crystal  space group  case  functional  remark  result
the aqueous cleavage of the Si-N bond of Si(NH2)3-N(SiH3)2 (a cluster model of silicon nitride) by water (helped by NH4⁺)  -  3 further explicit waters, etchant at 1 mol/L, associative path  ωB97M-V/SMD//B3LYP-D4  this method missed its lab check  electronic energy of the sixth intermediate relative to the separated reactants (adduct) -69.8 kJ/mol; electronic energy of the seventh transition state relative to the separated reactants (Si-N breaks) -61.0 kJ/mol; E_el(product complex) − E_el(separated reactants) -133.0 kJ mol⁻¹
amorphous InGaZnO4 with a low mass density of 4.75 g cm⁻³  -  O atom (bonded to 1 Ga and 3 Zn; 3.69 Å from the defect) at interstitial H (charge -1; as a hydroxyl; nearest metals Zn at 2.4 Å, Zn at 2.4 Å, Zn at 2.5 Å, Zn at 2.5 Å and Ga at 2.6 Å)  HSE06 on r2SCAN geometries  such values missed their lab check; a learned potential made the glass; it may ionize in a larger cell; metals trap two of the electrons, and in HSE06 such forms are almost never as stable as charge +1  ¹⁷O quadrupolar coupling constant C_Q 2.02 MHz
gaseous SnMe2(CH2Ph)  -  name: (benzyl)dimethyltin  ωB97M-V//ωB97X-D3(BJ)  not checked against measurements  EA_adiab 1.84 eV
polar orthorhombic (Pca21) Hf0.75Zr0.25O2 with uncompensated vacancies on 1.56% of the O sites  -  stress-free, one quasi-random Hf24Zr8O63 cell, lowest unconstrained path found for polarization reversal in 32 formula units  HSE06 on r2SCAN+rVV10 geometries  -  calculated band gap (at the transition state) 2.63 eV
polar orthorhombic (Pca21) Hf0.5Zr0.5O2 with La on 12.5% of the cation sites and compensating vacancies on 3.12% of the O sites  -  (111) film at 0% biaxial strain, one quasi-random Hf14Zr14La4O62 cell, single domain, axis 1 the long one and 3 along the polarization as counted from fluorite  r2SCAN+rVV10  not checked against measurements; functionals disagree widely  stress-form piezoelectric constant (e33) 0.18 C/m2
ZrO2:Al,Ge (P21/c monoclinic), Al on 12.5% and Ge on 6.25% of cation sites, compensating vacancies on 3.12% of O sites  -  cell and ions relaxed to zero stress, single Zr26Al4Ge2O62 SQS cell  LDA  not checked against measurements  shortest lattice parameter of the pseudocubic cell 5.048 Å; b_pc (a_pc ≤ b_pc ≤ c_pc) 5.087 Å; longest pseudocubic lattice parameter 5.227 Å
H-terminated Si(110)  -  neutral In atom on Si's site, simulation cell of area 1.25 nm²  rev-vdW-DF2//r2SCAN+rVV10  r2SCAN+rVV10 missed its lab check  segregation energy from the sixth atomic layer to the top atomic layer (negative if favourable) 0.09 eV; segregation energy from the sixth atomic layer to the second atomic layer (negative if favourable) -0.12 eV; segregation energy from the sixth atomic layer to the third atomic layer (negative if favourable) -0.02 eV; segregation energy from the sixth atomic layer to the fourth atomic layer (negative if favourable) -0.02 eV; segregation energy from the sixth atomic layer to the top atomic layer, with that site's H gone to the gas as ½ H2 (negative if favourable) -0.43 eV
Os (osmium)  P63/mmc, No. 194  free-standing (0001) nanofilm (thickness 3.02 nm), 14 monolayers  PBEsol + non-self-consistent spin-orbit coupling on rescaled r2SCAN geometries  -  Fermi-level DOS per atom 0.680 states/(eV atom)
gas-phase reaction Pd(hfac)2 → Pd(hfac) + hfac  -  hfac: hexafluoroacetylacetonato  ωB97M-V//PBE0-D3(BJ)  not checked against measurements; the functionals disagree widely  bond dissociation enthalpy at 298 K 324.1 kJ mol⁻¹; reaction Gibbs energy, Δ_rG, at T = 298 K and p = 1 bar 249 kJ mol⁻¹; reaction Gibbs energy, Δ_rG, at T = 500 K and p = 1 bar 196 kJ mol⁻¹; reaction Gibbs energy, Δ_rG, at T = 700 K and p = 1 bar 144 kJ mol⁻¹
reaction IrF3(NH2)(g) → IrF2(NH2)(g) + F(g)  -  -  CCSD(T)//ωB97X-D3(BJ)  not checked against measurements  D_0 3.47 eV
α-cristobalite SiO2(101) with 4.9 single silanols per nm²  -  band of the C-H stretch of CH bonded to two C (5 modes per cell) at the reacting site after the step O-H* + SiPh(OMe)3 → O-SiPh(OMe)2* + MeOH, 1.6 nm² cell  GGA-PBEsol  the product may have lower forms  average length of the bonds undergoing the stretching vibration 1.096 Å
the gas-phase reaction Mo(acac)3 + NH3 → Mo(NH2)(acac)2 + Hacac  -  acac: acetylacetonato  PBE0-D3(BJ)  -  absolute wavenumber of the transition state's imaginary normal mode 354 cm-1; length of the N-H bond being cleaved at the first-order saddle point 1.649 Å; length of the Mo-O bond being cleaved at the first-order saddle point 2.247 Å; transition-state O-H bond length (bond being formed) 1.062 Å; transition-state Mo-N bond length (bond being formed) 2.071 Å
SiMe2(NMe2)2 adsorbed on amorphous Al2O3 with 7.2 OH per nm²  -  0.90 intact molecules per nm²  RPBE-D3//r2SCAN+rVV10  not checked against measurements; one small patch, and a learned potential made the glass; the surface is metastable, as it has a lower form  electronic adsorption energy ΔE_ads, exothermic negative -1.40 eV
MoBr4 on β-Mo2N(001) with both Mo and N atoms in the terminating layer  -  -  detailed balance with unit sticking on rev-vdW-DF2  this method missed its lab check on binding energies  log10(k_des/s⁻¹) at 200 °C -45.0; log10(k_des/s⁻¹) at 300 °C -33.9; log10(k_des/s⁻¹) at 400 °C -26.1
P21/c Hf0.5Zr0.5O2 co-doped with 6.25% Gd on the cation sublattice and 3.12% F on the anion sublattice  -  cell and ions relaxed to zero stress, single Hf15Zr15Gd2O62F2 SQS cell  r2SCAN+rVV10  -  ρ 7.953 g cm⁻³; effective polar-mode frequency 341 cm-1
wurtzite ZnO  P63mc  Be on Zn's site, neutral, 1e20 defects/cm³  HSE06 (partly with r2SCAN force constants) + T-matrix and Boltzmann transport  the same calculation in r2SCAN missed its lab check  average mass-only phonon-defect scattering rate at 1.5 THz 0.50 ns⁻¹; average mass-only phonon-defect scattering rate at 2 THz 1.4 ns⁻¹; average mass-only phonon-defect scattering rate at 3 THz 8.6 ns⁻¹; average mass-only phonon-defect scattering rate at 4 THz 28 ns⁻¹
a Ga dangling bond (backed by three N) near the interface of SiO2 on the polar faces of GaN  -  0.6 Å into the GaN from interface 1, the Ga face, (0001), of GaN against SiO2  HSE  one site in one model; one charge is only metastable; this method failed its lab check on Si and SiC  ε(0/-1) − E_VBM, GaN 3.57 eV
amorphous In-Ga-Zn-O (In:Ga:Zn = 2:1:1)  -  O atom (bonded to 2 In and 1 Ga; 2.94 Å from the defect) at interstitial H (charge -1; as a hydroxyl; nearest metals Ga at 2.4 Å, In at 2.5 Å, In at 2.6 Å, Zn at 2.7 Å and In at 3.0 Å)  r²SCAN  not checked against measurements; a learned potential made the glass; it may ionize in a larger cell; metals trap two of the electrons, and in HSE06 such forms are almost never as stable as charge +1; without the cell's charged background, about 0.2 eV higher per unit of positive charge; with the core hole its sign may differ  O 1s binding energy shift in the initial-state approximation, relative to the O mean in the pristine film -0.01 eV; initial-state O 1s core-level binding energy shift relative to the same atom in the defect-free structure -0.09 eV
LuNiSn  Pnma, No. 62  r2SCAN-relaxed structure, b < a < c  GGA-PBEsol  -  resistivity–mean free path product for transport along a, constant-λ approximation 19.1 ×10⁻¹⁶ Ω m²; product of bulk resistivity and electron mean free path for current along b, with constant mean free path 12.2 ×10⁻¹⁶ Ω m²; resistivity–mean free path product for transport along c, constant-λ approximation 24.1 ×10⁻¹⁶ Ω m²; constant-mean-free-path ρλ (harmonic mean over the three principal axes) 17.1 ×10⁻¹⁶ Ω m²
wurtzite Al0.75Sc0.25N in which Zn replaces 4.17% of the cations and O replaces 4.17% of the anions  -  cell and ions relaxed to zero stress, single Al34Sc12Zn2N46O2 SQS cell  LDA  the same calculation in r2SCAN+rVV10 missed its lab check  k_t² 19.3 %
CoAl  Pm-3m  free-standing 1.31 nm diameter [110] nanowire, 48 atoms per repeat, as Al24Co24  GGA-PBEsol  -  Fermi-level DOS per atom 0.563 states/(eV atom)
Si (silicon)  -  H_i–Zn_Si complex, charge 0, spin 1/2, about C1 symmetry, nucleus: Si with 4 Si at 2.36 to 2.37 Å, 7.77 Å from the atom with the most spin  HSE  probably depends on the cell's size  spin-up minus spin-down electron count in the atom's Voronoi cell 0.026 electrons; site-projected net spin of s character (PAW sphere) 0.001 electrons; site-projected net spin of p character (PAW sphere) 0.011 electrons; atomic d spin population ρ_d (PAW sphere) 0.001 electrons
SeOF2⁻(g) → SeF2⁻(g) + O(g)  -  -  ωB97M-V//ωB97X-D3(BJ)  not checked against measurements  ΔE of dissociation at 0 K 4.31 eV
native oxide of molybdenum, modeled as amorphous MoO3 with 4.1 OH per nm²  -  reaction [C6H5N]H* + Hf(NMe2)4 → [C6H5N]Hf(NMe2)3* + HNMe2 (Hf(NMe2)4 = tetrakis(dimethylamido)hafnium) at a full inhibitor layer of aniline (bound by aniline + OH* → C6H6N* + H2O; 2.7 per nm²), less one molecule per cell,, supercell area of 1.46 nm²  r2SCAN+rVV10  not checked against measurements; a higher saddle may lie on the way; a structure isn't fully relaxed; from a constrained structure, not a true saddle; its electronic state is in doubt; one patch of a glass that a learned potential made  ΔE‡ relative to the separated reactants -0.82 eV; surface reaction barrier starting from the adsorbed state 1.04 eV